TASK gives interstitial O near SiO₂ on the (0001) and (000-1) faces of 4H-SiC (2.2 Å into the 4H-SiC from interface 2, the C face, (000-1), of 4H-SiC against SiO2, bonded to 3 Si at charge +2, bonded to 1 C + 2 Si at charge -2) (remark: one site in one model; shallow levels aren't counted; includes a wider rearrangement of the stack; involves a charge that breaks a bond of the interface's own; the defect moves or rebonds away from this site; its depth differs with its charge) a stable charge with the Fermi level at the VBM of 4H-SiC of 2 e and a stable charge with the Fermi level at the CBM of 4H-SiC of -2 e.